{"formula": "trigonal Sn5Ge10C", "sg": "P3m1", "xc": "PBEsol", "DOS near EF (about ±0.4 eV) [states/eV per atom]": 0.175}